With HSE06, we obtain for Sc2PtAg in P4/mmm a mean atomic volume of 19 Å^3/atom.
Calculations on Cu3Au-type PtCu3 with SevenNet-0 (machine-learned potential) yield a mean atomic volume of 13 Å^3/atom.